Crystal, Space group, Method, Result
LiPtTiTl, #216, MACE-MPA-0 (machine-learned potential), softest optical mode frequency at q = 0 (negative if unstable) 136.3 cm^-1
CsNaO₂Pd, #12, HSE06, conduction-band effective mass 0.67 mₑ